Formula & Space group & Case & Method & Result & measured \\
\hline
β-silicon nitride & - & (0001) biaxial strain, ε_∥ = +1.5%, ε_⊥ = 0 & r2SCAN+rVV10 & computed band gap 5.04 eV & unstrained Si3N4 (amorphous): band gap = 5.0 eV (stoichiometric) \\
MgLaAg2Zn2 & P-3m1 & - & HISS & density of states within about 0.2 eV of the Fermi level 0.559 states/eV per atom & - \\